Within SevenNet-0 (machine-learned potential), BaCaNb2O6 (P4/mmm, no. 123) is found to have a lowest zone-center optical phonon frequency (negative if imaginary) of -100.5 cm⁻¹.

Within MACE-MPA-0 (machine-learned potential), Hg2Zn2STe3 (Pmmm) is found to have a lowest zone-center optical phonon frequency (negative if imaginary) of -72.82 cm⁻¹.

Within GFN1-xTB (tight binding), ZnPb3Se2Te2 (Cmmm, no. 65) is found to have a lowest zone-center optical phonon frequency (negative if imaginary) of -65.66 cm⁻¹.

Ta5W3 (Im-3m, no. 229) was studied in DFT-r2SCAN, where its lowest zone-center optical phonon frequency (negative if imaginary) equals 124.9 cm⁻¹.

Zn6Sn (R-3m, no. 166) was studied in PET-OMat-S (machine-learned potential), where its lowest zone-center optical phonon frequency (negative if imaginary) equals 32.64 cm⁻¹.

BaSrHf2O6 (I-42m, no. 121) was studied in SevenNet-l3i5 (machine-learned potential), where its lowest zone-center optical phonon frequency (negative if imaginary) equals -40.58 cm⁻¹.

Within SevenNet-l3i5 (machine-learned potential), Lu6AsS4 (Cmcm) is found to have a lowest zone-center optical phonon frequency (negative if imaginary) of -39.28 cm⁻¹.

Within PET-OMat-S (machine-learned potential), Sn7Se6Te (C2/m, no. 12) is found to have a lowest zone-center optical phonon frequency (negative if imaginary) of -36.90 cm⁻¹.

Within rVV10, C10H14O4Pt (P-1, no. 2) (under 3 GPa) is found to have a lowest zone-center optical phonon frequency (negative if imaginary) of 86.93 cm⁻¹.

Within DFT (LDA), gray As (+2.4% (0001) biaxial strain) is found to have a lowest zone-center optical phonon frequency (negative if imaginary) of 137.6 cm⁻¹.

Pb3F4Br2 (P-3m1, no. 164) was studied in DFT (LDA), where its lowest zone-center optical phonon frequency (negative if imaginary) equals 28.67 cm⁻¹.

Within DFT-PBEsol, MgYNO (Pca21, no. 29) is found to have a lowest zone-center optical phonon frequency (negative if imaginary) of 127.9 cm⁻¹.

AgZnInSe3 (Cm, no. 8) was studied in DFT-PBEsol, where its lowest zone-center optical phonon frequency (negative if imaginary) equals 32.24 cm⁻¹.

V4C2InSn (P-6m2) was studied in MACE-MPA-0 (machine-learned potential), where its lowest zone-center optical phonon frequency (negative if imaginary) equals 52.83 cm⁻¹.

TaZnAl2 (I4/mmm, no. 139) was studied in DFT-PBEsol, where its lowest zone-center optical phonon frequency (negative if imaginary) equals 92.96 cm⁻¹.

Within PET-OMat-S (machine-learned potential), Ge6S2SeTe3 (C2/m, no. 12) is found to have a lowest zone-center optical phonon frequency (negative if imaginary) of -114.2 cm⁻¹.

C8O4Te2 (Pnnm, no. 58) ((001) plane strained biaxially by +3%, remaining dimensions unchanged) was studied in HSE06+D3, where its lowest zone-center optical phonon frequency (negative if imaginary) equals 26.63 cm⁻¹.

Within PET-MAD-S 1.6 (machine-learned potential), Mg2Si (Fm-3m, no. 225) (+2.4% [111] uniaxial strain, lateral dimensions fixed) is found to have a lowest zone-center optical phonon frequency (negative if imaginary) of 251.2 cm⁻¹.

Within DFT-PBEsol, U2Ni3Al (P63/mmc, no. 194) is found to have a lowest zone-center optical phonon frequency (negative if imaginary) of 14.93 cm⁻¹.

Nb2Co2SiGe (P-4m2, no. 115) was studied in DFT-PBEsol, where its lowest zone-center optical phonon frequency (negative if imaginary) equals 149.5 cm⁻¹.

Co2IrSi2 (P3m1, no. 156) was studied in PET-OMat-S (machine-learned potential), where its lowest zone-center optical phonon frequency (negative if imaginary) equals 82.59 cm⁻¹.

Within rVV10, AlVCl4I2 (C2/m, no. 12) is found to have a lowest zone-center optical phonon frequency (negative if imaginary) of 41.85 cm⁻¹.

K2Sn2O5 (C2/m) was studied in MACE-MPA-0 (machine-learned potential), where its lowest zone-center optical phonon frequency (negative if imaginary) equals -99.86 cm⁻¹.

Fe4PtNi3 (C2/m) was studied in EAM (force field), where its lowest zone-center optical phonon frequency (negative if imaginary) equals 89.47 cm⁻¹.

Within DFT-PBEsol, O3-NaCoO2 (-1% strain applied along the [1-100] axis) is found to have a lowest zone-center optical phonon frequency (negative if imaginary) of 199.1 cm⁻¹.

FePt3Ni2 (Cmmm, no. 65) was studied in SevenNet-0 (machine-learned potential), where its lowest zone-center optical phonon frequency (negative if imaginary) equals 76.69 cm⁻¹.

Cu2HgSnSeTe3 (Cm, no. 8) was studied in SevenNet-0 (machine-learned potential), where its lowest zone-center optical phonon frequency (negative if imaginary) equals 35.45 cm⁻¹.

ZnAlInS2Te2 (C2, no. 5) was studied in DFT-PBEsol, where its lowest zone-center optical phonon frequency (negative if imaginary) equals 56.09 cm⁻¹.

Within PET-OMat-S (machine-learned potential), Ta2MnRu (P4/mmm, no. 123) is found to have a lowest zone-center optical phonon frequency (negative if imaginary) of 98.19 cm⁻¹.

Within MACE-MPA-0 (machine-learned potential), MnAg3 (I4/mmm) (remark: not the ground state) is found to have a lowest zone-center optical phonon frequency (negative if imaginary) of 74.77 cm⁻¹.

YGeNO2 (I212121, no. 24) was studied in MACE-MPA-0 (machine-learned potential), where its lowest zone-center optical phonon frequency (negative if imaginary) equals 75.28 cm⁻¹.

Within DFT-PBEsol, BaCaMo2O8 (I-4) is found to have a lowest zone-center optical phonon frequency (negative if imaginary) of 81.32 cm⁻¹, an orientationally averaged electronic relative permittivity εr,∞ of 3.866, a strong-absorption edge at α = 10 × 10⁴ cm⁻¹ of 4.012 eV, a reflectance (589 nm) of 15.61 %, an optical constant n at 589 nm of 2.306 and an optical extinction coefficient at a wavelength of 589 nm of 0.000.